Computed values

monoclinic HfO2 (P2_1/c, no. 14), Sn_Hf–H_i center, C1 geometry, q = +1 | HSE06 at r2SCAN's lattice | H-O bond distance at the defect site: 0.974 Å | d(H···O) from the defect H to the closest acceptor it faces: 1.978 Å
amorphous 4:2:3 indium-gallium-zinc oxide, O atom (bonded to 1 In, 1 Ga and 1 Zn; 3.34 Å from the defect) (the lower in coupling of 2 such) at an O vacancy holding one H (charge -1; as H on metal; the missing O was bonded to 2 In and 2 Zn; nearest metals In at 2.1 Å, Zn at 2.2 Å, Zn at 2.3 Å, In at 2.4 Å and In at 2.8 Å) | HSE06 on r2SCAN geometries (remark: such values missed their lab check; a learned potential made the glass; it may ionize in a larger cell; metals trap two of the electrons, and in HSE06 such forms are almost never as stable as charge +1) | C_Q(¹⁷O): 4.35 MHz
amorphous 1:3:2 indium-gallium-zinc oxide, O atom (neighbours Ga at 1.94 Å (which has 4 O), Ga at 1.94 Å (4 O), Zn at 2.11 Å (4 O), In at 2.24 Å (5 O); 3.72 Å from the defect) at an O vacancy (charge +2; the missing O was bonded to 2 In, 1 Ga and 1 Zn; nearest metals Ga at 2.1 Å, In at 2.3 Å, Zn at 2.5 Å, In at 2.7 Å and Ga at 3.6 Å) | LAK ΔSCF on r2SCAN geometries (remark: not checked against measurements; a learned potential made the glass; includes a lasting rearrangement of the glass; without the cell's charged background, about 0.2 eV higher per unit of positive charge) | core-electron binding energy shift ΔCEBE of O 1s from the O mean in the defect-free film: 0.84 eV
bare ruthenium(0001), tricarbonyl(trimethylenemethane)ruthenium adsorbed on a full inhibitor layer of HCOOH (bound by HCOOH → CHO2* + ½ H2; 7.6 per nm²), in-plane cell area 1.57 nm² | transition-state theory on r2SCAN+rVV10 (remark: not checked against measurements; with estimated vibrations) | Arrhenius Ea for molecular desorption at 250 °C: 0.50 eV | log10 of the prefactor of molecular desorption in s⁻¹ at 250 °C: 17.6 | log10(k_des/s⁻¹) for molecular desorption at 150 °C: 11.6 | log10(k_des/s⁻¹) for molecular desorption at 250 °C: 12.8